Calculated properties

crystal  case  theory  remark  result
amorphous SiO2 with 4.1 OH per nm²  reaction O-H* + Si(OH)(OtBu)3 → O-Si(OtBu)3* + H2O (Si(OH)(OtBu)3 = tris(tert-butoxy)(hydroxy)silane), 1.45 nm² cell, gas at 10 Pa  transition-state theory on r2SCAN+rVV10  this method missed its lab check on sticking probabilities; one patch of a glass that a learned potential made; the slab has a lower form; with estimated vibrations  log10 A (s⁻¹), reaction from the adsorbed state, 250 °C 12.6; log10 of the first-order rate constant for reaction of the adsorbed species, in s⁻¹, at 250 °C -2.5
non-crystalline HfO2 with 6.7 surface OH groups per square nanometer  reaction O-H* + Ru(tmm)(CO)3 → O-Ru(CO)3(tmm·H)* (Ru(tmm)(CO)3 = tricarbonyl(trimethylenemethane)ruthenium) at a full inhibitor layer of acetylacetone (enol) (bound by Hacac + OH* → C5H7O2* + H2O; 3.3 per nm²), less one molecule per cell,, 1.19 nm² periodic slab, gas held at 10 Pa  transition-state theory on r2SCAN+rVV10  not checked against measurements; a higher saddle may lie on the way; an unconfirmed saddle; one patch of a glass that a learned potential made; with estimated vibrations  log10 A (s⁻¹), reaction from the adsorbed state, 250 °C 11.9; log10 of the first-order rate constant for reaction of the adsorbed species, in s⁻¹, at 250 °C -4.8
W (110), bare  reaction PhPO3H2 → C6H6O3P* + H* (by C-H scission; PhPO3H2 = phenylphosphonic acid), 1.13 nm² periodic slab, gas held at 10 Pa  transition-state theory on r2SCAN+rVV10  this method missed its lab check on sticking probabilities; with estimated vibrations  log10 A (s⁻¹), reaction from the adsorbed state, 250 °C 12.9; log10 of the first-order rate constant for reaction of the adsorbed species, in s⁻¹, at 250 °C 4.6
amorphous Si3N4 with 4.3 NH2 and 4.3 NH per nm²  reaction N-H* + Ru(tmm)(CO)3 → N-Ru(CO)3(tmm·H)* (Ru(tmm)(CO)3 = tricarbonyl(trimethylenemethane)ruthenium) at a full inhibitor layer of 1,2,4-triazole (bound by triazole + NH2* → C2H2N3* + NH3; 3.4 per nm²), 1.16 nm² cell, gas at 10 Pa  transition-state theory on r2SCAN+rVV10  not checked against measurements; an unconfirmed saddle; its edge-sharing tetrahedra may be unusually reactive; one patch of a glass that a learned potential made; the slab has a lower form; with estimated vibrations  log10 A (s⁻¹), reaction from the adsorbed state, 250 °C 13.2